Calculated properties

According to BEEF-vdW on rescaled rev-vdW-DF2 geometries, P in place of one Ir atom 2.2 Å below the Ir(111) surface (remark: the same calculation in rev-vdW-DF2 missed its lab check on pure metals) has a substitution energy (P taken from gaseous PH3 minus 3/2 H2, Ir returned to solid Ir) of 0.60 eV and a segregation energy (from the like site 4.4 Å deep, negative if this site is favored) of -0.52 eV.
At the DFT (r2SCAN) level, a Zn atom (bonded to 4 O; 3.80 Å from the defect) at an O vacancy holding one H (charge -1; as H on metal; the missing O was bonded to 1 Ga and 2 Zn; nearest metals Ga at 1.7 Å, Zn at 1.9 Å, Zn at 2.1 Å, Ga at 3.2 Å and Ga at 3.6 Å) in amorphous InGaZnO4 (remark: not checked against measurements; a learned potential made the glass; it may ionize in a larger cell; metals trap two of the electrons, and in HSE06 such forms are almost never as stable as charge +1; without the cell's charged background, about 0.2 eV higher per unit of positive charge; with the core hole its sign may differ) shows an initial-state Zn 1s binding-energy shift (relative to its element's mean in the defect-free film) of -0.46 eV and an initial-state Zn 1s binding-energy shift (relative to the same atom without the defect) of -0.04 eV.
At the transition-state theory on r2SCAN+rVV10 level, HCOOH adsorbed on amorphous HfO2 with 6.7×10¹⁴ OH/cm² (1.19 nm² surface unit cell, gas-phase pressure of 10 Pa) (remark: not checked against measurements; one patch of a glass that a learned potential made) shows a log10 of the equilibrium fractional coverage by the intact molecule, ignoring reactions (250 °C) of -1.3.
According to hybrid DFT (HSE06), the O-site N dopant in amorphous InGaZnO (In/Ga/Zn = 2/1/1) (O site originally coordinated by Ga (1.87 Å) and two In (2.05 and 2.14 Å)) (remark: a learned potential made the glass; not checked against measurements, and a related check on crystals missed; one site in one model) has a reaction energy of filling the O vacancy (negative if favourable) (from ½N2, charge 0 when empty and -1 when filled, Fermi level at the conduction band minimum) of 0.71 eV and a reaction energy of filling the O vacancy (negative if favourable) (from ½N2, charge +2 when empty and -1 when filled, Fermi level at the conduction band minimum) of -0.29 eV.